DFT-PBE gives CdFeCs2Ge6N6 (Fm-3m, No. 225) a ρ of 3.205 g/cm3 and an a-axis length of 12.55 Å.